DFT results

unsupported (001) nanosheet comprising 6 cationic layers of antipolar Pbca-Hf0.5Zr0.5O2, indexed on a 10.0 × 5.2 × 5.1 Å cell, Hf and Zr in alternate planes, bare, doped with 2 Gd for Hf and 1 O vacancy per 53 Å² cell, dopants in the second cation layer | r²SCAN on r²SCAN+rVV10 geometries (remark: not checked against measurements; includes a lasting rearrangement of the host) | solution energy with chemical potentials set by bixbyite-type Gd2O3 and m-HfO2: -0.334 eV per Gd | vacuum-level step change ΔΔE_vac (doped minus undoped, dopant side minus opposite side): 1.13 eV